First-principles data

When SnSi3C2Ge2 (Cmm2) (at 5 GPa) is calculated with DFT (PBEsol), the volume is 15.6 Å3/atom.
When ZrNb2MoN4 (Cm) (+3% biaxial strain in the (100) plane, other dimensions held) is calculated with LAK, the density of states within about 0.2 eV of the Fermi energy is 0.227 states/eV per atom.
When beta-silicon nitride (P63 before optimization) is calculated with DFT (PBEsol), the ΔE (vs. P31c phase) is -0.28 meV/atom.
When a sheet of Cd3Pb2SiCl18 (on the lattice of Zn3Pb2SiCl18) is calculated with HSE06@PBE, the ionization potential (IP) is 8.59 eV.
We ran SevenNet-0 (machine-learned potential) on NbHfCN (P4/mmm, #123) and found that its volume is 11.6 Å3/atom.
We ran DFT (PBE) on a two-dimensional crystal of BiSbTe3 and found that its orientationally averaged effective hole mass (harmonic average) is 0.551 m0.
We ran PET-OMat-S (machine-learned potential) on TaCu3As2I2 (Cc, #9) and found that its compression modulus is 24 GPa.
We ran PBE+SOC on Cd2Ba3As4 (C2/m, #12) (in the unit cell of Ba3Zn2As4) and found that its computed bandgap is 0.00 eV.